Simulation summary

At the HSE06 ΔSCF on r2SCAN+rVV10 geometries level, an N atom (in C8H25N4Sn; bonded to 2 C and Sn, and to Ga of the surface) of reacted Sn(NMe2)4 (turned into C8H25N4Sn (with H from the slab, on Ga and O)) on amorphous InGaZnO4 with a surface OH density of 6.9 nm⁻² (adsorbed at a surface density of 0.86 × 10¹⁴ per cm²) (remark: not checked against measurements; one small patch, and a learned potential made the glass; the surface is metastable, as it has a lower form; other products may be lower) shows a N 1s CLS w.r.t. N coordinated to 2 C and 1 Sn in a free Sn(NMe2)4 molecule of 0.65 eV.